NaCdSb (space group P4/nmm), Hg_Cd, substitution level 1/8
functional: r2SCAN
ΔE_sub: 0.53 eV

La8Rh3Co (space group R-3m), Zr_La (next to 3 Rh), substitution level 1/16
functional: r2SCAN
ΔE_sub: 0.81 eV

Nb3Se5 (space group P1), Cl_Se (site 4 of 10), substitution level 1/30
functional: HSE06
remark: doubtful: it includes the strain energy of another functional's geometry
ΔE_sub: 0.70 eV

Ba2TiTaO6 (space group Fm-3m), W_Ta, substitution level 1/4
functional: r2SCAN+rVV10
remark: doubtful
ΔE_sub: 2.96 eV

ZrNbCN (space group P3m1), Pb substituting for Zr (site 3 of 3), 1 in 12
functional: HSE06
ΔE_sub: 7.19 eV

Ru4Cu3O12 (space group Im-3), P_O, substitution level 1/24
functional: r2SCAN+D3(BJ)-ATM
remark: doubtful: it includes the strain energy of another functional's geometry
ΔE_sub: 2.37 eV

Sr2Cu3O5 (space group Cmmm), Ag_Sr, substitution level 1/8
functional: PET-OMAD-S (machine-learned potential)
ΔE_sub: 6.30 eV

BiS2 (space group C2/m), Te_Bi (site 1 of 2), substitution level 1/12
functional: MS-B86bl
remark: doubtful: it includes the strain energy of another functional's geometry
ΔE_sub: 1.77 eV

NbPtB (space group Cmcm), P_B, substitution level 1/10
functional: PBEsol
ΔE_sub: 0.70 eV

BeCN2 (space group I-4m2), Ge_C, substitution level 1/9
functional: PET-OMAD-S (machine-learned potential)
ΔE_sub: 3.53 eV

Zn3Sb2 (space group P-1), Te_Sb (site 2 of 2), substitution level 1/12
functional: HSE06
remark: doubtful: it includes the strain energy of another functional's geometry
ΔE_sub: 0.35 eV

Ta2Nb2Ru (space group I4/mmm), Ti_Ta, substitution level 1/10
functional: PBEsol
ΔE_sub: -0.29 eV